Simulation summary

[r2SCAN+rVV10] TaSe3(001) [P21/m]/MoSi2(001) [I4/mmm] junction: separation work = 0.971 J m⁻², shortest interatomic distance across the interface = 2.33 Å, Φ(film) − Φ(substrate) = 0.968 eV